Calculated properties

[transition-state theory on HSE06-D3(BJ)//r2SCAN+rVV10] α-cristobalite SiO₂(101) surface with 4.9 single silanol groups/nm², reaction O-H* + SnBr4 → O-SnBr3* + HBr (first ligand exchange), simulation cell of area 1.63 nm² (remark: r2SCAN+rVV10 missed its lab check on barriers; the products lie above the transition state): log10 k for the surface reaction of the adsorbed reactant (k in s⁻¹, 300 °C) = 4.7, log10 k for the surface reaction of the adsorbed reactant (k in s⁻¹, 400 °C) = 5.7
[transition-state theory on r2SCAN+rVV10] clean Ge(111)-2x2, adatom model, reaction Ga(CH3)3(g) → Ga(CH3)2* + CH3* (dissociative adsorption; Ga(CH3)2 goes to the Ge rest atom and CH3 to the Ge adatom) at an adatom and the nearest rest atom (bare Ge and bare Ge), surface supercell of 1.66 nm² (remark: this method missed its lab check on barriers): log10 k (s⁻¹) for barrier crossing from the adsorbed state, 300 °C = 9.7, log10 k (s⁻¹) for barrier crossing from the adsorbed state, 400 °C = 10.2, log10 k (s⁻¹) for barrier crossing from the adsorbed state, 500 °C = 10.5
[transition-state theory on rev-vdW-DF2//r2SCAN+rVV10] β-Si3N4(0001) with 6.0 OH and 6.0 NH per nm², etch step (*N)2(*NH)SiF + HF(g) + HF(g) → (*N)(*NH)SiF2 + *NH + HF(g) (HF breaking the Si-N back bond (to *N), with a second HF as the proton's relay), 1.50 nm² cell (remark: r2SCAN+rVV10 missed its lab check on barriers; the surface is metastable, as it has a lower form): log₁₀ of the surface reaction rate constant k (s⁻¹) from the adsorbed state at 25 °C = -7.5, log₁₀ of the surface reaction rate constant k (s⁻¹) from the adsorbed state at 250 °C = 0.7, log₁₀ of the surface reaction rate constant k (s⁻¹) from the adsorbed state at 600 °C = 5.1
[transition-state theory on r2SCAN+rVV10] bare Cu(111) surface, reaction Et* + H* → C2H6 (ligand's removal by adsorbed hydrogen; following C2H6 → Et* + H*), surface supercell of 0.88 nm² (remark: not checked against measurements): log10 k (k in s⁻¹) at 100 °C = 3.2, log10 k (k in s⁻¹) at 200 °C = 5.3, log10 k (k in s⁻¹) at 300 °C = 6.7, log10 k (k in s⁻¹) at 400 °C = 7.6
[transition-state theory on ωB97M-V//r2SCAN+rVV10] bare monoclinic HfO2(-111), ligand transfer O* + BBr3 → O-BBr2* + Br*, which hands Br to a top Hf atom (originally bonded to 6 O), 1.31 nm² cell (remark: not checked against measurements; a higher saddle may lie on the way; the saddle covers only a later part of the step): log10 k (k in s⁻¹) at 150 °C, starting from the adsorbed state = 9.8, log10 k (k in s⁻¹) at 250 °C, starting from the adsorbed state = 10.3, log10 k (k in s⁻¹) at 350 °C, starting from the adsorbed state = 10.7
[transition-state theory on ωB97M-V//r2SCAN+rVV10] (100) surface of HfF₄, ligand transfer F* + CH3COOH → CH3COO* + HF, which hands CH3COO to a top Hf atom (originally bonded to 6 F), cell area 1.52 nm² (remark: r2SCAN+rVV10 missed its lab check on barriers; the products lie above the transition state): log10 k (k in s⁻¹) at 150 °C, starting from the adsorbed state = -0.5, log10 k (k in s⁻¹) at 250 °C, starting from the adsorbed state = 2.0, log10 k (k in s⁻¹) at 350 °C, starting from the adsorbed state = 3.7
[transition-state theory on r2SCAN+rVV10] bare Co(0001) surface, reaction WF6 → WF5* + F* (dissociative adsorption), surface supercell of 0.84 nm² (remark: this method missed its lab check on barriers; a higher saddle may lie on the way; the saddle covers only a later part of the step): lg(k/s⁻¹), path start → TS, at 100 °C = 11.6, lg(k/s⁻¹), path start → TS, at 200 °C = 11.9, lg(k/s⁻¹), path start → TS, at 300 °C = 12.0, lg(k/s⁻¹), path start → TS, at 400 °C = 12.2
[transition-state theory on HSE06-D3(BJ)//r2SCAN+rVV10] otherwise H-passivated Si(001)-2×1 surface with rebonded SB steps, reaction GeH3Cl(g) → GeH3* + Cl* (dissociative adsorption) at two neighbouring rebonded atoms at a step's foot (bare Si and bare Si), surface supercell of 4.73 nm² (remark: r2SCAN+rVV10 missed its lab check on barriers; a lower path may exist): log10 k (s⁻¹) for barrier crossing from the adsorbed state, 1000 °C = 12.0
[transition-state theory on r2SCAN+rVV10] H/Si(110) surface, H-covered everywhere but the reaction site, reaction CH3* + H* → CH4(g) (recombinative desorption) at two top atoms that face each other across a trough (Ge-CH3 and Ge-H), surface supercell of 1.25 nm² (remark: this method missed its lab check on barriers; a state with two lone dangling bonds may have a lower, spin-polarized form): lg(k/s⁻¹), path start → TS, at 400 °C = -4.3, lg(k/s⁻¹), path start → TS, at 600 °C = -0.3, lg(k/s⁻¹), path start → TS, at 800 °C = 2.2, lg(k/s⁻¹), path start → TS, at 1000 °C = 3.9
[transition-state theory on rev-vdW-DF2//r2SCAN+rVV10] (100) surface of LiF, ligand transfer F* + SiCl2(CH3)2 → Cl* + SiFCl(CH3)2, which hands Cl to a top Li atom (originally bonded to 5 F), cell area 1.18 nm² (remark: r2SCAN+rVV10 missed its lab check on barriers; a lower path may exist; the products lie above the transition state): log10 k (k in s⁻¹) at 150 °C, starting from the adsorbed state = 1.9, log10 k (k in s⁻¹) at 250 °C, starting from the adsorbed state = 3.9, log10 k (k in s⁻¹) at 350 °C, starting from the adsorbed state = 5.3
[transition-state theory on r2SCAN+rVV10] bare Pt(111) surface, reaction F* + BF2* → BF3 (ligand's removal by a reducing agent's fragment; following BF3 → BF2* + F*; the grafted B is bonded to one Pt of the surface), surface supercell of 1.07 nm² (remark: not checked against measurements; its electronic state is in doubt; the saddle may be that of another motion): log10 k (k in s⁻¹) at 100 °C = 10.5, log10 k (k in s⁻¹) at 200 °C = 10.9, log10 k (k in s⁻¹) at 300 °C = 11.1, log10 k (k in s⁻¹) at 400 °C = 11.3
[transition-state theory on HSE06-D3(BJ)//r2SCAN+rVV10] bixbyite In₂O₃(111) ALD starting surface with 3.4 bridging hydroxyls (OH) per nm², reaction O-H* + O-GaEt2* → (O)2GaEt* + C2H6 (later ligand exchange; following O-H* + GaEt3 → O-GaEt2* + C2H6; the grafted Ga is bonded to one O and one OH of the surface), surface supercell of 1.78 nm² (remark: r2SCAN+rVV10 missed its lab check on barriers; a lower path may exist): log10 k (k in s⁻¹) at 100 °C = -10.0, log10 k (k in s⁻¹) at 200 °C = -5.0, log10 k (k in s⁻¹) at 300 °C = -1.7, log10 k (k in s⁻¹) at 400 °C = 0.6